Relaxed structures from a DFT study of these cases:
- (cyclopentadienyl)tris(dimethylamido)hafnium adsorbed on a full inhibitor layer of octylphosphonic acid (bound by OctPO3H2 + OH* → PC8H18O3* + H2O; 4.1 per nm²) on amorphous SiO2 with 4.1 OH per nm²
- the reaction [C8H17O3P]H* + HfCp(NMe2)3 → [C8H17O3P]Hf(C5H5)(NMe2)2* + HNMe2 (HfCp(NMe2)3 = (cyclopentadienyl)tris(dimethylamido)hafnium) at a full inhibitor layer of octylphosphonic acid (bound by OctPO3H2 + OH* → PC8H18O3* + H2O; 4.1 per nm²) on amorphous SiO2 with 4.1 OH per nm²
- (cyclopentadienyl)tris(dimethylamido)hafnium adsorbed on a full inhibitor layer of octylphosphonic acid (bound by OctPO3H2 + OH* → PC8H18O3* + H2O; 4.1 per nm²), less one molecule per cell, on amorphous SiO2 with 4.1 OH per nm²
- the reaction [C8H17O3P]H* + HfCp(NMe2)3 → [C8H17O3P]Hf(C5H5)(NMe2)2* + HNMe2 (HfCp(NMe2)3 = (cyclopentadienyl)tris(dimethylamido)hafnium) at a full inhibitor layer of octylphosphonic acid (bound by OctPO3H2 + OH* → PC8H18O3* + H2O; 4.1 per nm²), less one molecule per cell, on amorphous SiO2 with 4.1 OH per nm²
- the reaction O-H* + HfCp(NMe2)3 → O-Hf(C5H5)(NMe2)2* + HNMe2 (HfCp(NMe2)3 = (cyclopentadienyl)tris(dimethylamido)hafnium) at a full inhibitor layer of octylphosphonic acid (bound by OctPO3H2 + OH* → PC8H18O3* + H2O; 4.1 per nm²), less one molecule per cell, on amorphous SiO2 with 4.1 OH per nm²

They can include metastable forms and reference structures, such as a clean host or a free molecule. Learned potentials proposed many of the starting structures, and made any amorphous part.

A slab (C49H113HfN2O70P5Si29), relaxed in r2SCAN+rVV10 with the first 34 atoms held:
269
Lattice="12.0481 0 0 -0.1842 12.0409 0 0 0 37.5" pbc="T T F"
H 6.495 8.504 6
H 1.397 2.37 6.221
H 5.891 4.253 6.189
H 11.44 11.547 6.236
O 0.269 11.591 6.618
O 0.771 2.226 6.933
O 8.161 3.645 7.092
H 10.633 4.226 7.212
Si 6.606 3.958 7.436
Si 6.571 8.685 7.449
Si 0.771 0.764 7.654
O 7.192 10.182 7.743
H 2.94 4.14 7.884
Si 9.444 3.98 8.027
O 5.941 2.668 8.148
O 7.549 7.546 8.092
O 5.076 8.57 8.086
O 2.237 0.405 8.21
O 6.488 5.182 8.481
O 9.145 0.083 8.704
O 11.695 0.874 8.784
O 9.067 5.368 8.81
O 3.884 10.753 8.875
O 9.703 2.679 8.951
Si 7.654 6.183 8.968
Si 7.948 10.878 9.001
Si 3.326 0.06 9.347
Si 10.2 1.178 9.301
Si 4.285 9.267 9.312
O 8.806 9.659 9.647
O 2.968 8.441 9.835
O 6.863 11.426 10.101
O 5.329 9.28 10.562
O 2.308 11.819 10.685
Si 2.984 4.283 9.323
O 2.958 5.878 9.45
O 4.473 1.167 9.664
Si 5.354 2.529 9.681
O 4.36 3.754 9.98
O 1.774 3.546 10.117
O 7.343 6.422 10.547
Si 2.841 7.016 10.558
O 10.262 1.067 10.909
O 6.467 2.662 10.887
Si 9.205 9.477 11.213
O 1.391 6.843 11.252
O 11.696 3.2 11.525
O 4.146 6.996 11.536
O 10.695 10.004 11.47
Si 1.264 3.292 11.639
O 8.985 7.978 11.741
Si 7.095 11.461 11.694
O 8.984 3.165 11.768
Si 10.392 2.342 11.914
Si 4.945 8.378 11.892
Si 7.653 7.075 11.997
Si 1.996 0.298 12.129
Si 7.549 2.468 12.089
O 8.238 10.42 12.09
O 7.783 0.87 12.159
O 1.974 1.931 12.217
O 0.289 11.875 12.304
O 6.387 7.996 12.502
O 1.605 4.595 12.554
O 5.813 11.074 12.607
Si 1.09 6.131 12.681
O 3.879 9.187 12.811
Si 11.433 10.631 12.759
O 7.898 6.057 13.218
O 11.581 6.241 13.15
O 0.316 9.411 13.26
O 2.693 11.571 13.274
O 10.605 1.846 13.425
O 7.235 2.833 13.673
O 1.852 7.135 13.721
Si 3.287 10.198 13.924
O 10.416 11.243 13.882
Si 5.855 11.188 14.228
Si 1.088 8.45 14.307
O 6.11 0.695 14.547
Si 10.292 0.691 14.503
Si 11.041 6.631 14.652
O 9.531 7.103 14.678
O 7.177 10.353 14.744
Si 7.333 1.693 14.842
O 3.934 5.235 14.78
Si 7.953 6.431 14.845
O 8.718 0.857 14.891
O 2.25 9.408 14.899
O 4.532 10.574 14.885
O 6.335 5.741 15.01
H 3.01 4.916 15.099
O -0.07 7.851 15.274
O 1.631 4.432 15.433
O 7.325 7.931 15.367
O 11.284 5.328 15.594
H 9.93 9.517 15.578
O 11.209 0.852 15.815
P 5.058 5.481 15.8
H 3.201 1.719 15.877
P 7.56 9.35 15.87
H 1.628 11.799 15.919
H 11.484 1.733 16.133
O 8.481 5.559 16.167
H 4.761 7.783 16.214
O 7.018 2.157 16.383
P 0.48 4.66 16.355
C 9.225 9.691 16.389
H 9.228 10.767 16.607
O 5.174 4.235 16.705
C 4.673 6.888 16.838
C 2.881 1.806 16.924
H 1.896 2.278 16.95
O 9.442 3.393 16.912
O 11.913 3.428 17.001
H 10.488 3.458 16.961
C 1.663 11.679 17.007
H 1.703 6.528 17.137
H 3.618 6.797 17.113
O 6.63 9.577 17.065
H 1.869 10.631 17.219
H 6.425 10.63 17.212
O 6.14 11.915 17.228
H 6.053 4.189 17.258
H 3.583 2.493 17.412
P 8.626 4.621 17.393
H 9.869 7.882 17.355
H 0.661 11.93 17.377
N 2.853 0.498 17.58
C 0.924 5.911 17.593
P 6.818 1.238 17.658
H 0.08 6.591 17.739
C 9.563 8.888 17.652
H 9.17 0.876 17.837
H 6.584 6.862 17.86
O 7.311 4.255 17.995
H 3.927 9.675 18.006
C 5.529 7.015 18.107
H 11.63 9.352 18.128
H 10.533 5.778 18.281
H 8.656 8.771 18.255
H 5.455 8.051 18.433
C 8.375 1.176 18.526
C 10.63 9.526 18.544
O 5.763 1.831 18.596
H 10.492 10.615 18.563
C 9.57 5.452 18.671
H 8.586 2.207 18.804
H 2.28 4.738 18.805
C 1.381 5.353 18.933
H 9.005 6.345 18.949
C 3.929 10.115 18.994
Hf 4.13 0.599 19.089
H 5.584 5.135 19.199
H 4.043 5.958 19.241
H 0.614 4.672 19.316
C 5.121 6.119 19.277
H 1.213 1.9 19.439
H 1.76 10.399 19.423
H 2.368 7.177 19.55
H 6.096 10.282 19.462
H 8.193 11.285 19.516
H 10.418 3.707 19.617
C 2.786 10.496 19.74
C 5.071 10.46 19.747
C 8.321 0.308 19.781
C 9.76 4.541 19.891
C 1.635 6.461 19.947
H 10.624 7.891 19.948
H 7.283 7.727 19.961
C 10.523 8.982 19.967
H 0.712 7.04 20.085
H 8.793 4.105 20.166
H 10.409 0.449 20.275
H 7.359 0.451 20.282
N 3.14 1.943 20.259
H 9.502 9.174 20.324
C 1.709 2.071 20.397
H 7.53 6.109 20.599
C 5.487 6.75 20.62
H 1.433 3.075 20.745
H 0.482 9.267 20.712
C 9.444 0.654 20.754
H 11.27 5.768 20.819
C 6.976 7.042 20.76
H 4.93 7.687 20.752
H 11.482 10.657 20.927
C 3.22 11.088 20.944
C 4.636 11.08 20.946
H 9.426 1.732 20.951
C 11.508 9.561 20.974
H 1.293 1.355 21.133
C 10.335 5.271 21.098
H 3.054 5.387 21.137
C 2.119 5.937 21.289
H 4.921 2.195 21.354
H 5.174 6.079 21.426
H 9.648 6.071 21.4
C 3.837 2.317 21.471
H 3.667 3.373 21.721
H 1.402 5.201 21.678
H 2.585 11.501 21.714
H 5.27 11.454 21.737
H 2.932 7.833 21.873
H 8.977 10.874 21.853
H 11.353 3.606 22.004
H 8.409 8.007 22.043
C 7.375 7.646 22.102
C 9.146 11.935 22.07
H 3.523 1.719 22.346
C 10.599 4.354 22.285
C 2.334 7.032 22.322
H 6.756 8.534 22.298
H 7.267 0.425 22.435
C 11.214 9.109 22.399
H 9.688 3.79 22.524
H 11.321 8.018 22.464
H 1.367 7.482 22.576
H 10.165 9.315 22.642
H 10.096 11.987 22.613
C 8.215 0.39 22.984
H 7.864 5.784 23.05
H 1.097 9.563 23.239
H 8.423 1.423 23.287
H 11.904 5.762 23.26
H 3.989 6.123 23.342
C 7.28 6.684 23.281
H 6.247 6.348 23.414
H 3.531 9.339 23.427
H -0.069 10.859 23.381
C 11.063 5.11 23.525
C 0.043 9.771 23.452
C 3.002 6.529 23.595
H 10.257 5.774 23.855
H 4.985 8.476 23.912
H 7.728 10.512 23.907
H 2.423 5.686 23.992
C 7.852 11.557 24.22
H 0.261 3.554 24.302
C 3.994 8.792 24.251
H 8.815 7.661 24.461
H 5.748 11.884 24.489
C 7.785 7.308 24.575
C 11.494 4.193 24.662
C 3.157 7.591 24.681
H 8.77 11.585 24.82
H 10.667 3.518 24.921
H 7.177 8.172 24.854
H 11.841 8.22 24.945
C 11.74 9.306 24.859
H 2.164 7.934 24.992
H 4.131 9.494 25.077
H 10.704 9.558 25.104
C 6.666 11.965 25.084
H 6.945 0.981 25.354
H 7.763 6.601 25.406
H 0.697 5.639 25.649
H 3.612 7.133 25.565
H 0.336 9.762 25.614
C 11.95 4.934 25.918
H 10.397 6.462 26.007
H 6.418 10.063 26.095
C 6.535 11.121 26.344
H 0.354 4.217 26.611
C 10.828 5.679 26.632
H 10.02 4.995 26.907
H 5.672 11.418 26.942
H 7.425 11.214 26.971
H 11.188 6.153 27.547
